tetragonal VW7Mo4Pd4 (space group I4mm) / HSE06 / theoretical VBM–CBM gap: 0.00 eV
monoclinic AlGe27C4 (space group Cm) / HSE06 / density of states within about 0.4 eV of the Fermi energy: 0.090 states/eV per atom
tetragonal MgWPt2 (space group P4/mmm) / r²SCAN / cell length a: 2.798 Å / cell length c: 7.885 Å
tetragonal Mg4LaIr2(100) (space group P42/mnm), 12.6 Å thick film / BEEF-vdW / work function φ: 3.99 eV
monoclinic Sr2Ga2Ge(010) (space group C2/m), 8.4 Å thick film / HSE06 / theoretical VBM–CBM gap: 0.00 eV
rhombohedral MgCdSeTe (space group R3m), point defect Zn_Cd, with 25% zinc / Hartree-Fock / theoretical width of the largest electronic gap close to E_F: 7.561 eV / theoretical energy gap between occupied and unoccupied states: 7.561 eV
rhombohedral Sc2SbSe(10-10) (space group R-3m), 10.2 Å thick film / EV93 / density of states within about 0.2 eV of the Fermi energy: 0.637 states/eV per atom
orthorhombic Cs4HBr3 (space group Cmmm) / SOGGA (remark: doubtful: it includes the strain energy of another functional's geometry) / E_f: -1.41 eV per atom
Ni3Si (space group Pm-3m) / r2SCAN+rVV10 / density of states within about 0.4 eV of the Fermi energy: 0.588 states/eV per atom
Sr2Ir4InSb3 (space group C222), Ge substituting for Sb (4-fold site), 1 in 9 / PET-MAD-S 1.6 (machine-learned potential) / substitution energy: 0.17 eV
Y2Sb (space group P4/nmm) / LDA / theoretical VBM–CBM gap: 0.00 eV
tetragonal YFeIn5 (space group P4/mmm), neutral point defect Y_Fe, 28-atom host supercell, chemical potentials taken from the elemental phases / HSE06 (remark: doubtful: it includes the strain energy of another functional's geometry) / defect formation enthalpy ΔH_f: 0.53 eV
rhombohedral LaYBi2(11-20) (space group R-3m), 4.5 Å thick film / PBEsol / valence band maximum below the vacuum level: 4.02 eV
tetragonal WCo2Pt(100) (space group I-4m2), 7.3 Å thick film / LDA / work function φ: 5.23 eV
hexagonal ZrMo2N3 (space group P63/mcm) / HISS / density of states within about 0.4 eV of the Fermi energy: 0.388 states/eV per atom
monoclinic MgAl2GeO6(110) (space group C2/c), 12.5 Å thick film / r²SCAN / valence band maximum below the vacuum level: 6.70 eV
orthorhombic Cr2Se2ClI (space group Pmm2) / r2SCAN+rVV10 / cell length a: 3.648 Å / unit-cell edge length b: 5.019 Å / cell length c: 7.974 Å
tetragonal MgCd4S3Te2 (space group I-4m2) / PET-OMat-S+D3(BJ) (machine-learned potential) / wavenumber of the lowest-lying optical phonon at the Brillouin zone centre (negative if imaginary): 30.71 cm-1
orthorhombic Cd3ZnS2Se2(010) (space group Amm2), 5.3 Å thick film / PBEsol / surface energy per unit area: 0.46 J m⁻²
monoclinic Ba2Mn2As2O (space group C2/m), point defect Cl_O, 1 out of 4 / LDA+U (remark: doubtful) / total spin magnetic moment of the cell: 0.000 Bohr magnetons / maximum site-projected spin moment: 4.489 Bohr magnetons
BaSiSe3 (space group C2/m), As substituting for Se (3-fold site), 8.33% As / r²SCAN / cell length a: 11.72 Å / unit-cell edge length b: 9.493 Å / cell length c: 5.280 Å / average of the 2 shortest interatomic distances from the doping site: 2.369 Å / lattice volume change on a per-atom basis: 0.433 %
orthorhombic NbV5CoRh (space group Pmm2) / r²SCAN / cell volume per atom: 13.5 Å³ per atom
Sc3AlO6 (space group Cmc21), N substituting for O (site 2 of 4), 1 in 24 / DD-r2SCANH / theoretical energy gap between occupied and unoccupied states: 3.941 eV / total spin magnetic moment of the cell: 1 Bohr magnetons / maximum site-projected spin moment: 0.545 Bohr magnetons
rhombohedral Ir2Ni3 (space group R-3m) / PET-OMat-S (machine-learned potential) (remark: without LO-TO splitting) / highest-frequency Γ mode without LO–TO splitting: 263 cm-1
W4B3 (space group C2/m), (110) surface, 11.8 Å film / HSE06 (remark: doubtful: it includes the strain energy of another functional's geometry) / surface energy per unit area: 3.88 J m⁻²
cubic AuInCr4S8 (space group F-43m), neutral point defect In_Cr, 28 atoms/cell / r2SCAN-L / theoretical width of the largest electronic gap close to E_F: 0.212 eV / theoretical energy gap between occupied and unoccupied states: 0.212 eV
Sc2In2GaN5 (space group Immm), neutral F interstitial, 30-atom cell, from the pure elements / PBEsol / defect formation enthalpy ΔH_f: -0.91 eV
tetragonal Y5InGa2 (space group I4/mcm) / HSE06 / density of states within about 0.4 eV of the Fermi energy: 0.637 states/eV per atom
Ti7Al (space group Fm-3m), neutral Al vacancy, 32-atom cell, Al-rich / LDA / defect formation enthalpy ΔH_f: 3.40 eV
monoclinic Cu4Ge2SeSTe4 (space group Cm) / vdW-DF-cx (remark: doubtful: it includes the strain energy of another functional's geometry) / E_f: -0.02 eV per atom
Mg5ZnGa4 (space group P4/mmm), (110) surface, 9.3 Å film / LDA (remark: doubtful: it includes the strain energy of another functional's geometry) / surface energy per unit area: 0.77 J m⁻²
tetragonal Co5Ga4Al(110) (space group P4/mmm), 4.0 Å thick film / HSE06 (remark: doubtful: it includes the strain energy of another functional's geometry) / surface energy per unit area: 0.86 J m⁻²